Calculated properties

DFT-r2SCAN predicts that the (701) surface of MgSiAs2 [C222] has a surface energy of 0.70 J/m2.
DFT-r2SCAN gives HfCu [Cm] a volume of 16.8 Å³/atom.
DFT-r2SCAN predicts that hexagonal WRu3 [P6_3/mmc] has a mean linear thermal expansion at 300 K in the full quasi-harmonic approximation by r2SCAN of 7.1 10⁻⁶/K, a share of the positive part of the expansion at 300 K that modes with a negative Grüneisen parameter cancel, by r2SCAN of 0.00 % and a thermal stress on silicon for each kelvin (from the expansion by r2SCAN) of 2.57 MPa/K.
DFT-r2SCAN predicts that TiVB2 [P21/m] has a volume of 9.7 Å³/atom.
DFT-r2SCAN predicts that rhombohedral Y2Th2N3 [R-3m] has a volume of 19.0 Å³/atom.
DFT-r2SCAN gives trigonal CaLuCuZn3As4 [P3m1] a volume of 19.9 Å³/atom.
HISS gives monoclinic Cu2CdSiSe3S [Cm] a calculated band gap by HISS of 2.15 eV and a calculated excess of the least direct gap over the band gap by HISS of 0.00 eV.
r²SCAN+U+rVV10 predicts that monoclinic LiCuO2 [P2_1/c] has a formation energy of -1.26 eV/atom.
DFT-r2SCAN gives Sc3HfN3 [I-43m] a volume of 13.2 Å³/atom.
DFT-PBEsol predicts that the (11-23) surface of HfTi2Nb4Mo [R-3m] has a work function of 3.93 eV.
Boltzmann equation in r²SCAN+rVV10 predicts that rhombohedral Sr2SbI [R-3m] (temperature: 300) has a mean lattice thermal conductivity at 300 K by the Boltzmann equation in r2SCAN of 1.22 W/(m K), a lattice thermal conductivity in its worst direction at 300 K by the Boltzmann equation in r2SCAN of 1.02 W/(m K), a ratio of the best direction's lattice thermal conductivity to the worst's at 300 K by the Boltzmann equation in r2SCAN of 1.30, a mean width of the phonons, as a share of their frequency, at 300 K by the Boltzmann equation in r2SCAN of 2.75 % and a share of the lattice thermal conductivity that is tunnelling between modes at 300 K by the Boltzmann equation in r2SCAN of 5.45 %.
phonons at Γ and the response to a field (r²SCAN+rVV10) predicts that rhombohedral InAlSb2 [R3m] (temperature: 600, bands: hse06, carriers: holes, doping: 19) has a static permittivity, as AMSET was given it of 13.7 and a polar phonon's effective energy of 25 meV.
an independent-particle absorption spectrum (r²SCAN, shifted to HSE06's gap) gives trigonal ZnGa4Se5 [P3m1] a calculated height of the onset of absorption above the band gap of 0.21 eV, a birefringence at 589 nm of 0.011 and a refractive index at 589 nm of 2.92.
DFT-r2SCAN predicts that orthorhombic YSc2O4 [Cmcm] has a phonon-limited resistivity at 300 K along the best direction in r2SCAN, with any correction for spin-orbit coupling of 25.93 μΩ cm.
DFT-r2SCAN predicts that orthorhombic Rh6VO4(PO4)5 [Amm2] has a density of 5.12 g/cm³, an energy above competing phases of 14 meV/atom and a cohesive energy of 5.13 eV/atom.
r²SCAN, from the optical spectrum predicts that monoclinic Na2Li2NbO4 [P2/c] has a plasma energy of the free electrons of 2.57 eV.